Computed values

rhombohedral GaAlAsSb(11-20) surface (space group #160), 8.4-Å-thick slab
functional: HSE03
calculated energy band gap: 1.3 eV

orthorhombic Co8InGaAl6 (space group #69)
functional: BEEF-vdW
calculated energy band gap: 0.0 eV